First-principles data

* tetragonal Li<sub>5</sub>InN<sub>2</sub>Te (space group P4/mmm): PET-OMat-S (machine-learned potential) E<sub>f</sub> -0.42 eV/atom
* Ni4SiGe3 (space group P21/m): LDA E<sub>f</sub> -0.44 eV/atom
* cubic Nb<sub>3</sub>Ge (space group Pm-3m): PBE (remark: doubtful) avg. Fermi velocity v<sub>F</sub> 3.351 10⁵ m/s
* ZrSSe (space group P21/m): PBE+D3(BJ) theoretical min. direct gap 0.549 eV
* RuIrSi4 (space group R-3m), on the lattice of RuCoSi4: PBEsol DOS near E<sub>F</sub> (about ±0.2 eV) 0.393 states/eV per atom
* cubic ScPb2TaO6 (space group Fm-3m): SevenNet-0 (machine-learned potential) volume 13.8 Å3/atom
* monoclinic HfTi<sub>3</sub>O<sub>8</sub> (space group Pm), biaxial ε<sub>∥</sub> = -2%, (001) plane: PET-OMAD-S (machine-learned potential) volume 17.1 Å3/atom
* tetragonal Ba<sub>2</sub>SnTiO<sub>6</sub> (space group P4/mmm), biaxial ε<sub>∥</sub> = +4.5%, (001) plane: LDA theoretical E<sub>gap</sub> 1.46 eV
* Sr2CaMoO6 (space group Fm-3m), at 1.5 GPa: PBEsol CBM effective mass 0.84 mₑ
* Cd2TeSe (space group P-4m2), -1.2% biaxial strain in the (110) plane: HSE06@PBE theoretical E<sub>gap</sub> 1.13 eV
* tetragonal ZrMoMnOs (space group I-4m2): PET-OMat-S (machine-learned potential) volume 15.6 Å3/atom
* Ru2NiAl3 (space group Cmmm), +1.5% biaxial strain in the (001) plane: PBEsol a 4.161 angstrom, b-axis length 12.52 angstrom, c 2.987 angstrom, density 7.296 g/cc, nearest-neighbor distance averaged over all atoms 2.535 angstrom, shortest bond length from Ru to its first coordination sphere 2.508 angstrom
* rhombohedral SnGe<sub>4</sub>SeTe<sub>4</sub> (space group R3m): rVV10 a 4.277 angstrom, c 55.54 angstrom, density 5.654 g/cc, nearest-neighbor distance averaged over all atoms 2.878 angstrom, shortest bond length from Se to its first coordination sphere 2.870 angstrom, longest Se bond length in the first coordination shell 3.209 angstrom
* tetragonal Cd<sub>5</sub>Se<sub>4</sub>Te (space group I-4m2): PBEsol E<sub>f</sub> -0.51 eV/atom
* triclinic RbKAs<sub>2</sub>F<sub>12</sub> (space group P-1), biaxial ε<sub>∥</sub> = -0.8%, (001) plane: HSE06@PBE theoretical min. direct gap 7.799 eV
* monoclinic GeBr<sub>4</sub> (space group P2<sub>1</sub>/c), under 2 GPa pressure: revTPSS (remark: doubtful) harmonic mean of the directional hole effective masses 1.028 mₑ
* chalcopyrite AgAlSe<sub>2</sub>, (100) plane strained biaxially by -4.5%, remaining dimensions unchanged: PET-OMAD-S+D3(BJ) (machine-learned potential) softest optical mode frequency at q = 0 (negative if unstable) -47.83 1/cm
* tetragonal InBAs<sub>2</sub> (space group P-4m2), biaxial ε<sub>∥</sub> = +4.5%, (001) plane: PET-OMAD-S (machine-learned potential) softest optical mode frequency at q = 0 (negative if unstable) 84.88 1/cm
* cubic Er<sub>4</sub>EuRh<sub>6</sub>Sn<sub>18</sub> (space group F-43m): PBE+U E<sub>f</sub> -0.55 eV/atom
* orthorhombic TiW (space group Cmmm), biaxial ε<sub>∥</sub> = -0.8%, (010) plane: EAM (force field) energy relative to the unstrained structure 2.538 meV atom⁻¹, mean in-plane normal stress in the tension-positive convention -3.067 GPa
* MoW<sub>3</sub>Se<sub>6</sub>Te<sub>2</sub>, atomically thin sheet, uniaxial strain ε<sub>yy</sub> = +1%, y in-plane and ⊥ shortest lattice vector: PBEsol a 6.699 angstrom, b-axis length 11.51 angstrom, nearest-neighbor distance averaged over all atoms 2.552 angstrom, distance between the outermost atomic planes 3.555 angstrom, shortest bond length from W to its first coordination sphere 2.519 angstrom, longest W bond length in the first coordination shell 2.718 angstrom
* hexagonal SrAlGe (space group P-6m2): PBEsol volume 24.7 Å3/atom
* orthorhombic Ga<sub>3</sub>AlP<sub>2</sub>Sb<sub>2</sub> (space group Amm2): PBE modulus of rigidity (Hill average) 36.58 GPa, E<sub>VRH</sub> 90.74 GPa, Hill-averaged Poisson ratio 0.240, calculated Vickers hardness (empirical relation) 5.524 GPa, longitudinal wave velocity of the polycrystalline aggregate 4.896 km/s, shear sound speed (polycrystalline) 2.863 km/s
* orthorhombic GeBi<sub>2</sub>Se<sub>2</sub>Te<sub>2</sub> (space group Imm2): LDA volume 29.4 Å3/atom
* Sr2PbTiO6 (space group P4/mmm): LAK (remark: doubtful: it includes the strain energy of another functional's geometry) E<sub>f</sub> -2.63 eV/atom
* TiAl3-type VPt<sub>3</sub>: PBE DOS near E<sub>F</sub> (about ±0.2 eV) 0.913 states/eV per atom, avg. Fermi velocity v<sub>F</sub> 3.151 10⁵ m/s, spin polarization around the Fermi energy 30.18 %, maximum atom-resolved spin moment 0.612 μB [observed: VPt3 (phase not stated): ordered moment = 1 μB (for V, 1.7 K, atomically ordered)]
* monoclinic Pt<sub>11</sub>Ni<sub>2</sub>In<sub>9</sub> (space group C2/m): PBE maximum atom-resolved spin moment 0.000 μB
* PbSnO2 (space group R3m), -1.5% biaxial strain in the (0001) plane: PBE energy relative to the unstrained structure 2.817 meV atom⁻¹, mean in-plane normal stress in the tension-positive convention -1.562 GPa
* hexagonal FeSe<sub>2</sub> (space group P6<sub>3</sub>/mmc): PET-OMat-S (machine-learned potential) (remark: doubtful: it includes the strain energy of another functional's geometry) relative energy E<sub>rel</sub> (reference: Pnnm structure) 170.5 meV atom⁻¹
* Zn2SSe (space group P3m1), P3m1 order with 25% unlike pairs: PBE volume 21.9 Å3/atom
* Li2DyIn (space group Fm-3m, cubic): PBE volume 21.2 Å3/atom
* PbAl2ZrO6 (space group P4/mmm): r2SCAN theoretical E<sub>gap</sub> 2.12 eV